{"compound": "Mg4TeSe2S", "space_group": "Pmn21", "method": "r2SCAN, on the structure from r2SCANh", "electronic permittivity in r2SCAN": 4.37}
{"compound": "K3Mo2Br9", "space_group": "P6_3/m", "method": "an independent-particle absorption spectrum (r2SCAN+U+rVV10)", "limiting solar efficiency of a film 30 nm thick [%]": 0.4}
{"compound": "ZrSnO3", "space_group": "R-3", "method": "phonons at Γ and the response to a field (r2SCAN+rVV10)", "static permittivity, as AMSET was given it": 15.7, "polar phonon's effective energy [meV]": 71}
{"compound": "Li3AgGa", "space_group": "P2_1/m", "method": "r²SCAN", "shear modulus [GPa]": 24, "Young's modulus [GPa]": 59}
{"compound": "NbFe3Ni12", "space_group": "Im-3m", "method": "r²SCAN", "density [g/cm³]": 8.97, "energy above competing phases [meV/atom]": 35, "cohesive energy [eV/atom]": 4.90, "states at Fermi level [per eV per atom]": 0.62}
{"compound": "Hf3PN", "space_group": "Cmcm", "method": "r²SCAN", "bulk modulus [GPa]": 195}
{"compound": "Y3ZrN4", "space_group": "Cmmm", "method": "r2SCAN, from the Fermi surface", "mean plasma frequency [eV]": 4.87}
{"compound": "HgCdTeSe", "space_group": "R3m", "system": "element: Hg", "method": "r2SCAN+rVV10, harmonic", "lowest optical phonon at Γ (negative if imaginary) by r2SCAN [cm⁻¹]": 20, "highest phonon at Γ without the LO shift by r2SCAN [cm⁻¹]": 177, "lowest phonon among the waves that double the cell (negative if imaginary) by r2SCAN [cm⁻¹]": 16, "most imaginary phonon (negative, or 0 if there is none) by r2SCAN [cm⁻¹]": 0, "top of the phonon spectrum by r2SCAN [cm⁻¹]": 192, "mean phonon frequency by r2SCAN [cm⁻¹]": 101}
{"compound": "ThNiGe3 (111) surface", "space_group": "P2/m", "system": "ISPIN = 1", "method": "r²SCAN", "remark": "perhaps lowered by a distortion", "surface energy [J/m2]": 0.95}
{"compound": "Sc3SnN", "space_group": "Pm-3m", "method": "r²SCAN", "energy of formation [eV/atom]": -1.29}
{"compound": "Ti4N", "space_group": "C2/m", "method": "r²SCAN", "bulk modulus [GPa]": 151}
{"compound": "Ba3Fe2WO9", "space_group": "P6_3mc", "method": "r2SCAN+U", "largest atomic moment [μB]": 3.87, "magnetisation [T]": 0.00, "lead of parallel spins over the best other order [meV per magnetic atom]": -227}